Computed values

DFT (r2SCAN) predicts that CdHg3Te4 in I-42m ((100)-plane biaxial strain: +2%) has a c lattice constant of 13.41 Å, a theoretical density of 7.093 g/cm^3, a mean nearest-neighbor separation of 2.854 Å, a shortest Hg–X distance (X in the first shell) of 2.857 Å, a longest Hg–neighbour distance in the first coordination sphere of 2.859 Å and a relative change in the (100) interplanar spacing of -2.824 %.